DFT results

According to r2SCAN+U, MnSnGeO₅ (Pnma) has an average volume per atom of 12.9 Å³ per atom.
At the r2SCANh level, NdTiTaO₆ (Pna2₁) (remark: without LO-TO splitting) shows a top zone-centre optical mode of 871 1/cm.
At the r2SCAN level, KBaBiTeO6 (R3) shows a r2SCAN high-frequency relative permittivity of 4.79.
According to r2SCAN with independent particles and HSE06's gap, where absorption reaches 1 per μm, SiO₂ (silica) (C2/m) (gap: HSE06, wavelength: 589, thickness: 500) (remark: 0.61 eV above the gap) has a photon energy at which the absorption coefficient reaches 1 μm⁻¹ of 9.08 eV.
According to r2SCAN+rVV10, Na₃NbO₄ (sodium orthoniobate) (I4̄3m) has a mass per unit volume of 3.95 g cm⁻³, a decomposition energy (negative if stable) of -110 meV/atom and an E_coh of 5.16 eV/atom. When Na3NbO4 (cubic) is measured, the density is 3.83 g/cm³.
According to r2SCAN+rVV10, CdAl2SiN4 (Pmn21) (temperature: 300) has a c-axis lattice thermal conductivity at 300 K from the Boltzmann transport equation with r2SCAN of 61.42 W/mK.
According to PBEsol, BaLa₅In₂ (P4/mmm) has an enthalpy of formation of -0.26 eV/atom.
According to r2SCAN, Na₅Sb (Pmmn) has an intermediate principal plasma energy normalized to the largest of 1, a flat-surface solar absorptance of 58 %, a T_vis (daylight, 10 nm thick film) of 50 %, a plasmonic figure of merit −ε′/ε″ at 633 nm of 0.06, a reflectivity at 633 nm of 39 % and a ΔR between polarizations at 633 nm of 23 points.
At the r2SCAN+U level, MnCO₃ (manganese carbonate) (P2/c) shows a bulk modulus B0 of 108 GPa. When MnCO3 (rhodochrosite, R-3c) is measured, the bulk modulus is 114 GPa (300 K).
At the AMSET (on r2SCAN's bands) level, K2PdP2 (Cmcm) (wavelength: 630, thickness: 500, diameter: 5, bias: 0, gap: HSE06, bands: semilocal) shows an electron mobility in the photodiode of 5.6 cm² V⁻¹ s⁻¹ and a hole mobility in the photodiode of 10.5 cm² V⁻¹ s⁻¹.
At the Boltzmann equation in PET-MAD, on a structure that the potential relaxed and DFT didn't level, CsKCuAuO₂ (P4/mmm) (temperature: 300) shows a MLIP-BTE average phonon linewidth normalized by frequency at 300 K of 18.30 %.
According to r2SCAN, 2H delafossite CuCoO₂ has a mass per unit volume of 6.56 g cm⁻³, a decomposition energy (negative if stable) of -57 meV/atom and an E_coh of 4.69 eV/atom.
According to r2SCAN+rVV10, Mo₂Se₃S (P6̄m2) has a modulus of rigidity of 36 GPa and an E-modulus of 88 GPa.
At the r2SCAN, at 300 K with vibrations level, Y₅Si₂B₈ (P4/mbm) shows a r2SCAN volume at 300 K including vibrational effects of 14.34 Å³ per atom.
According to r2SCAN, LaY₃O₆ (Ia3̄) has a r2SCAN high-frequency relative permittivity of 3.83.
According to r2SCAN, Cu₂Ge (P6̄2m) has a magnetic moment of 0.00 μ_B/atom.